First-principles data

m-hafnium oxide, manganese substitutional on hafnium (MnHf), net spin 4 μB at charge -1 and 5 μB at charge -2
functional: r²SCAN
remark: this method missed its lab check
transition level above valence band (-1/-2): 2.44 eV
transition level below conduction band (-1/-2): 2.15 eV